Computed values

With DFT (r2SCAN), we obtain for NbCo2Zn in P4/mmm a Nb 4d orbital occupancy per atom of 4.4, an EF-referenced center of mass of the occupied Nb 4d partial DOS of -2.82 eV, a Co 3d orbital occupancy per atom of 7.9, an EF-referenced center of mass of the occupied Co 3d partial DOS of -2.25 eV, a Zn 3d orbital occupancy per atom of 10 and an EF-referenced center of mass of the occupied Zn 3d partial DOS of -7.27 eV.
With DFT (r2SCAN), we obtain for Ba2GaSn in P2_1/m a Sn 5s orbital occupancy per atom of 1.5, a VBM-referenced center of mass of the occupied Sn 5s partial DOS of -6.74 eV, a Sn 5p orbital occupancy per atom of 3.6 and a VBM-referenced center of mass of the occupied Sn 5p partial DOS of -1.42 eV.
With r2SCAN+U, we obtain for FrNiVF6 in Imma a Ni 3d orbital occupancy per atom of 8.1, a VBM-referenced center of mass of the occupied Ni 3d partial DOS of -3.04 eV, a V 3d orbital occupancy per atom of 2.9, a VBM-referenced center of mass of the occupied V 3d partial DOS of -2.25 eV, a F 2p orbital occupancy per atom of 5.7 and a VBM-referenced center of mass of the occupied F 2p partial DOS of -4.70 eV.
With DFT (r2SCAN), we obtain for DyGa3 in P6_3/mmc a Dy 5d orbital occupancy per atom of 2.4, an EF-referenced center of mass of the occupied Dy 5d partial DOS of -2.67 eV, a Ga 4s orbital occupancy per atom of 1.1, an EF-referenced center of mass of the occupied Ga 4s partial DOS of -6.28 eV, a Ga 4p orbital occupancy per atom of 2.0 and an EF-referenced center of mass of the occupied Ga 4p partial DOS of -3.49 eV.
Calculations on Ca2Rh3IrSn4 in P-4m2 with DFT (r2SCAN) yield a Sn 5p orbital occupancy per atom of 2.8 and an EF-referenced center of mass of the occupied Sn 5p partial DOS of -3.32 eV.
Calculations on K3MnBrF6 in P4/mbm with r2SCAN+U yield a K 3p orbital occupancy per atom of 6.0, a VBM-referenced center of mass of the occupied K 3p partial DOS of -11.04 eV, a Mn 3d orbital occupancy per atom of 4.6, a VBM-referenced center of mass of the occupied Mn 3d partial DOS of -4.44 eV, a Br 4p orbital occupancy per atom of 5.8 and a VBM-referenced center of mass of the occupied Br 4p partial DOS of -0.23 eV.
Calculations on Rb3LaY2S6 in C2/m with r2SCAN+rVV10 yield a Rb 4p orbital occupancy per atom of 6.0, a VBM-referenced center of mass of the occupied Rb 4p partial DOS of -9.97 eV, a La 5d orbital occupancy per atom of 1.7, a La 4f orbital occupancy per atom of 0.2, a VBM-referenced center of mass of the occupied La 4f partial DOS of -0.73 eV and an Y 4d orbital occupancy per atom of 1.7.
Calculations on Ba2AgAu3As4 in P-4m2 with DFT (r2SCAN) yield an As 4s orbital occupancy per atom of 1.8, an EF-referenced center of mass of the occupied As 4s partial DOS of -10.92 eV, an As 4p orbital occupancy per atom of 4.0 and an EF-referenced center of mass of the occupied As 4p partial DOS of -3.18 eV.
Calculations on Rh4InBi12 in Im-3 with r2SCAN+rVV10 yield a Rh 4d orbital occupancy per atom of 8.4, an EF-referenced center of mass of the occupied Rh 4d partial DOS of -2.76 eV, an In 5s orbital occupancy per atom of 1.7, an EF-referenced center of mass of the occupied In 5s partial DOS of -4.55 eV, an In 5p orbital occupancy per atom of 1.3 and a Bi 6s orbital occupancy per atom of 1.8.
Calculations on CuMnCr2O6 in P1 with r2SCAN+U yield a Cu 3d orbital occupancy per atom of 9.2, a VBM-referenced center of mass of the occupied Cu 3d partial DOS of -4.05 eV, a Mn 3d orbital occupancy per atom of 4.8, a VBM-referenced center of mass of the occupied Mn 3d partial DOS of -4.81 eV, a Cr 3d orbital occupancy per atom of 4.1 and a VBM-referenced center of mass of the occupied Cr 3d partial DOS of -2.69 eV.
With DFT (r2SCAN), we obtain for Cu2AgZn2Al2 in C2/m a Cu 3d orbital occupancy per atom of 9.8, an EF-referenced center of mass of the occupied Cu 3d partial DOS of -3.81 eV, an Ag 4d orbital occupancy per atom of 9.7, an EF-referenced center of mass of the occupied Ag 4d partial DOS of -6.29 eV, a Zn 3d orbital occupancy per atom of 10 and an EF-referenced center of mass of the occupied Zn 3d partial DOS of -8.18 eV.
Calculations on TiSi2-type RuAl2 with DFT (r2SCAN) yield a Ru 4d orbital occupancy per atom of 7.6, a VBM-referenced center of mass of the occupied Ru 4d partial DOS of -2.96 eV, an Al 3p orbital occupancy per atom of 2.1 and a VBM-referenced center of mass of the occupied Al 3p partial DOS of -4.50 eV.
Calculations on TlTmCdCl6 in P-31c with r2SCAN+rVV10 yield a Tl 6s orbital occupancy per atom of 2.0, a VBM-referenced center of mass of the occupied Tl 6s partial DOS of -2.61 eV, a Tl 6p orbital occupancy per atom of 0.7, a Tm 5d orbital occupancy per atom of 1.7, a Cd 4d orbital occupancy per atom of 10 and a VBM-referenced center of mass of the occupied Cd 4d partial DOS of -6.97 eV.
With DFT (r2SCAN), we obtain for La2CoSn4 in Amm2 a La 5d orbital occupancy per atom of 2.2, an EF-referenced center of mass of the occupied La 5d partial DOS of -2.06 eV, a La 4f orbital occupancy per atom of 0.1, an EF-referenced center of mass of the occupied La 4f partial DOS of -1.37 eV, a Co 3d orbital occupancy per atom of 7.9 and an EF-referenced center of mass of the occupied Co 3d partial DOS of -1.98 eV.
With DFT (r2SCAN), we obtain for Ni9Zn2Ge in P4/mmm a Ni 3d orbital occupancy per atom of 8.9, an EF-referenced center of mass of the occupied Ni 3d partial DOS of -1.94 eV, a Zn 3d orbital occupancy per atom of 10, an EF-referenced center of mass of the occupied Zn 3d partial DOS of -7.24 eV, a Ge 4s orbital occupancy per atom of 1.5 and an EF-referenced center of mass of the occupied Ge 4s partial DOS of -9.79 eV.
Calculations on C16H20N2O2 in P2_1 with r2SCAN+rVV10 yield a C 2p orbital occupancy per atom of 2.8, a VBM-referenced center of mass of the occupied C 2p partial DOS of -5.14 eV, a H 1s orbital occupancy per atom of 0.7, a VBM-referenced center of mass of the occupied H 1s partial DOS of -5.37 eV, an O 2p orbital occupancy per atom of 4.7 and a VBM-referenced center of mass of the occupied O 2p partial DOS of -3.39 eV.
With r2SCAN+rVV10, we obtain for FrK2H3 in P-3m1 a K 3p orbital occupancy per atom of 6.0, a VBM-referenced center of mass of the occupied K 3p partial DOS of -13.22 eV, a H 1s orbital occupancy per atom of 1.6 and a VBM-referenced center of mass of the occupied H 1s partial DOS of -0.67 eV.
With r2SCAN+rVV10, we obtain for Rb3AgHg2Cl8 in P-3m1 a Rb 4p orbital occupancy per atom of 6.0, a VBM-referenced center of mass of the occupied Rb 4p partial DOS of -9.89 eV, an Ag 4d orbital occupancy per atom of 9.9, a VBM-referenced center of mass of the occupied Ag 4d partial DOS of -2.03 eV, a Hg 5d orbital occupancy per atom of 10 and a VBM-referenced center of mass of the occupied Hg 5d partial DOS of -6.09 eV.
With DFT (r2SCAN), we obtain for La2Au3Al in Pmm2 an Al 3p orbital occupancy per atom of 2.3 and an EF-referenced center of mass of the occupied Al 3p partial DOS of -2.29 eV.
With DFT (r2SCAN), we obtain for Nb4W2Ga3C3 in C2/c a Nb 4d orbital occupancy per atom of 4.1, an EF-referenced center of mass of the occupied Nb 4d partial DOS of -3.49 eV, a W 5d orbital occupancy per atom of 4.9, an EF-referenced center of mass of the occupied W 5d partial DOS of -3.77 eV, a Ga 4s orbital occupancy per atom of 1.1 and an EF-referenced center of mass of the occupied Ga 4s partial DOS of -6.89 eV.
With DFT (r2SCAN), we obtain for Mg2In3TiS8 in R-3m an In 5s orbital occupancy per atom of 0.9, a VBM-referenced center of mass of the occupied In 5s partial DOS of -7.12 eV, an In 5p orbital occupancy per atom of 1.5, a Ti 3d orbital occupancy per atom of 2.5, a VBM-referenced center of mass of the occupied Ti 3d partial DOS of -2.36 eV and a S 3p orbital occupancy per atom of 4.9.
Calculations on Ca5Ni2 in C2/c with DFT (r2SCAN) yield a Ni 3d orbital occupancy per atom of 9.2 and an EF-referenced center of mass of the occupied Ni 3d partial DOS of -1.37 eV.
With r2SCAN+rVV10, we obtain for Rb3Cd2Cl4F3 in Imm2 a F 2p orbital occupancy per atom of 5.8 and a VBM-referenced center of mass of the occupied F 2p partial DOS of -1.88 eV.
Calculations on SmPd2As2 in I4/mmm with DFT (r2SCAN) yield an As 4p orbital occupancy per atom of 3.6 and an EF-referenced center of mass of the occupied As 4p partial DOS of -4.55 eV.